First-principles data

- rhombohedral ordered Cd0.5Hg0.5Te [R3m], (11-20) surface plane, 9.4 Å thin film: PBE mean distance to the nearest neighbour 2.814 Å, distance between the film's outermost nuclei 7.578 Å, shortest distance between two atoms 2.806 Å
- Zr2AlN [P63/mmc], (10-10) surface, 14.0 Å film: PBEsol mean distance to the nearest neighbour 2.388 Å, distance between the film's outermost nuclei 12.52 Å, shortest distance between two atoms 2.180 Å
- hexagonal CoCu [P-6m2], (11-20) surface plane, 5.0 Å thin film: PBE mean distance to the nearest neighbour 2.384 Å, distance between the film's outermost nuclei 3.684 Å, shortest distance between two atoms 2.334 Å
- monoclinic WMo3SSe7 [Cm], nanosheet, 1-layer-thick film: r²SCAN+D3(BJ) mean distance to the nearest neighbour 2.495 Å, height between the outermost atoms 3.408 Å, lattice constant a 3.288 Å, lattice constant b 11.38 Å
- CdI2-type iron dichloride, nanosheet, 1-layer-thick film: rev-vdW-DF2 mean distance to the nearest neighbour 2.450 Å, height between the outermost atoms 2.825 Å, lattice constant a 3.467 Å
- trigonal TiPBr [P3m1], nanosheet, layer count 5: r²SCAN+D3(BJ) mean distance to the nearest neighbour 2.491 Å, height between the outermost atoms 27.38 Å, mean spacing of the layers 6.091 Å
- monoclinic ordered Zr0.5Ti0.5Si [P21/m], (100) surface plane, 5.1 Å thin film: PBEsol mean distance to the nearest neighbour 2.574 Å, distance between the film's outermost nuclei 3.627 Å, shortest distance between two atoms 2.548 Å
- cubic LiPd2Sn [Fm-3m], (110) surface plane, 4.5 Å thin film: PBE mean distance to the nearest neighbour 2.692 Å, distance between the film's outermost nuclei 2.816 Å, shortest distance between two atoms 2.689 Å
- InGaBAs3 [P3m1], (11-20) surface, 7.8 Å film: PBEsol mean distance to the nearest neighbour 2.284 Å, distance between the film's outermost nuclei 7.111 Å, shortest distance between two atoms 2.033 Å
- γ-gallium monoselenide, nanosheet, layer count 2: PBE+D3(BJ) mean distance to the nearest neighbour 2.461 Å, height between the outermost atoms 12.75 Å, mean spacing of the layers 7.941 Å
- rutile germanium(IV) oxide [P42/mnm], (100) surface plane, 11.1 Å thin film: PBEsol mean distance to the nearest neighbour 1.860 Å, distance between the film's outermost nuclei 10.81 Å, shortest distance between two atoms 1.823 Å
- MgTa2O6 [P42/mnm], (001) surface, 9.3 Å film: PBE mean distance to the nearest neighbour 1.896 Å, distance between the film's outermost nuclei 8.556 Å, shortest distance between two atoms 1.861 Å
- CdI2-type hafnium(IV) sulfide, nanosheet, layer count 3: r²SCAN+D3(BJ) mean distance to the nearest neighbour 2.535 Å, height between the outermost atoms 14.63 Å, mean spacing of the layers 5.882 Å
- orthorhombic YAl2N3 [Cmc21], (110) surface plane, 5.0 Å thin film: PBEsol mean distance to the nearest neighbour 1.902 Å, distance between the film's outermost nuclei 3.831 Å, shortest distance between two atoms 1.837 Å
- hexagonal Ta2WN3 [P-62m], (10-10) surface plane, 17.9 Å thin film: PBEsol mean distance to the nearest neighbour 2.029 Å, distance between the film's outermost nuclei 16.84 Å, shortest distance between two atoms 1.937 Å
- Ti2NbN3 [C2/m], (100) surface, 19.4 Å film: PBE mean distance to the nearest neighbour 2.099 Å, distance between the film's outermost nuclei 17.43 Å, shortest distance between two atoms 2.012 Å
- orthorhombic GaB2N3 [Imm2], (100) surface plane, 5.4 Å thin film: r²SCAN mean distance to the nearest neighbour 1.557 Å, distance between the film's outermost nuclei 4.161 Å, shortest distance between two atoms 1.455 Å
- Ni3Fe [I4/mmm], (100) surface, 5.3 Å film: PBE mean distance to the nearest neighbour 2.463 Å, distance between the film's outermost nuclei 3.519 Å, shortest distance between two atoms 2.458 Å
- Ni4GeSi [Pmn21], (100) surface, 5.6 Å film: PBEsol mean distance to the nearest neighbour 2.310 Å, distance between the film's outermost nuclei 4.110 Å, shortest distance between two atoms 2.243 Å
- BaSrTiO4 [I4mm], (100) surface, 5.9 Å film: PBEsol mean distance to the nearest neighbour 2.129 Å, distance between the film's outermost nuclei 4.037 Å, shortest distance between two atoms 1.866 Å
- ordered Mg0.6Zn0.4O, (100)-cut slab, thickness ≈ 13 Å, indexed as {211} in the underlying cubic cell, Cu substituted for the outermost Zn: PBEsol mean distance to the nearest neighbour 2.017 Å, height between the outermost atoms 11.73 Å, distance from a replaced site to the nearest atom of the rest of the film 1.876 Å
- cubic Li2ZnGe [F-43m], (110) surface plane, 10.8 Å thin film: PBEsol mean distance to the nearest neighbour 2.574 Å, distance between the film's outermost nuclei 10.42 Å, shortest distance between two atoms 2.501 Å
- rhombohedral CdSiSeTe2 [R3m], nanosheet, layer count 2: rev-vdW-DF2 mean distance to the nearest neighbour 2.782 Å, height between the outermost atoms 17.14 Å, mean spacing of the layers 10.27 Å
- hexagonal Cu2CdSn [P-6m2], (11-20) surface plane, 8.4 Å thin film: PBE mean distance to the nearest neighbour 2.585 Å, distance between the film's outermost nuclei 6.320 Å, shortest distance between two atoms 2.487 Å